First-principles data

At the r2SCAN+rVV10 level, the (010) surface of CdZn2I6 [Pc] shows a specific surface energy of 0.27 J m-2. According to r2SCAN, the (321) surface of cubic Ba4CaSb3O12 [Im-3m, #229] has a specific surface energy of 0.81 J m-2. According to r2SCAN, the (100) surface of cubic LiBa4Ir3N6 [Im-3m, #229] has a specific surface energy of 0.83 J m-2. At the r2SCAN level, the (100) surface of KBaYMoO6 [F-43m] shows a specific surface energy of 1.01 J m-2. At the r2SCAN+rVV10 level, the (01-12) surface of rhombohedral GeCl3 [R-3c, #167] (remark: perhaps lowered by a distortion) shows a specific surface energy of 0.12 J m-2. At the r2SCAN+rVV10 level, the (112) surface of In3AlN4 [I-42m] (remark: may be polar) shows a specific surface energy of 2.57 J m-2. According to r2SCAN, the (310) surface of Y2MnO5 [C2/m] has a specific surface energy of 1.31 J m-2. According to r2SCAN, the (211) surface of orthorhombic Ni3Ge [Pmmn, #59] (non-spin-polarized) has a specific surface energy of 1.92 J m-2. According to r2SCAN, the (110) surface of monoclinic Ta2W3Si10 [C2/m, #12] has a specific surface energy of 2.39 J m-2. According to r2SCAN+rVV10, the (10-12) surface of hexagonal Sc3PbBiTe [P63mc, #186] has a specific surface energy of 1.06 J m-2. At the r2SCAN+rVV10 level, the (0001) surface of rhombohedral BiSiS3 [R-3, #148] shows a specific surface energy of 0.13 J m-2. At the r2SCAN+rVV10 level, the (13-2) surface of monoclinic Tl2Sn2S5 [C2/c, #15] shows a specific surface energy of 0.36 J m-2. According to r2SCAN+rVV10, the (102) surface of tetragonal InGaAl2Sb4 [I-4, #82] has a specific surface energy of 0.68 J m-2. According to r2SCAN, the (110) surface of ThCoSb [F-43m] (no spin) has a specific surface energy of 1.18 J m-2. At the r2SCAN+rVV10 level, the (100) surface of orthorhombic DyScSe3 [Pnma, #62] shows a specific surface energy of 0.92 J m-2. According to r2SCAN+rVV10, the (130) surface of orthorhombic Cs2PtTe2 [Immm, #71] has a specific surface energy of 0.40 J m-2. At the r2SCAN level, the (20-1) surface of monoclinic MgAl2Ta2O9 [Cc, #9] shows a specific surface energy of 1.47 J m-2. At the r2SCAN+rVV10 level, the (100) surface of orthorhombic HgSn8 [Pmm2, #25] (remark: may be polar) shows a specific surface energy of 0.58 J m-2. According to r2SCAN, the (001) surface of monoclinic Al2Si2O7 [P21/c, #14] has a specific surface energy of 0.99 J m-2. According to r2SCAN, the (0001) surface of trigonal LuYCo4 [P-3m1, #164] has a specific surface energy of 1.42 J m-2. At the r2SCAN level, the (0001) surface of trigonal barium gallate [P-31m, #162] (remark: may be polar) shows a specific surface energy of 1.85 J m-2. According to PBEsol, the (10-17) surface of KTlSc4Te8 [R3m] has a specific surface energy of 0.29 J m-2. According to r2SCAN, the (210) surface of tetragonal scandium nickel borocarbide [P4/mmm, #123] (non-spin-polarized) has a specific surface energy of 0.53 J m-2. According to r2SCAN+U, the (100) surface of monoclinic Lu7BiMo4O24 [C2, #5] has a specific surface energy of 1.06 J m-2.